PBEsol gives the point defect Hf<sub>Ga</sub> in GaSb-I (charge +1) (remark: the host's gap nearly or wholly closes in this functional) a Hf–Sb stretching force constant for the 4 nearest Sb neighbors of 7.2 eV/Å².